{"formula": "CH3CCHCH* -> CH2CCHCH* + H* on PtSi(011) with Si termination, in the b < a < c setting", "xc": "rev-vdW-DF2", "remark": "this method missed its lab check", "energy barrier for the surface reaction from the adsorbed initial state [eV]": 1.14}
{"formula": "CHNC(CH3)NC* → CNC(CH3)NC* + H* on Ru(10-15)", "xc": "RPBE//rev-vdW-DF2", "energy barrier for the surface reaction from the adsorbed initial state [eV]": 0.27}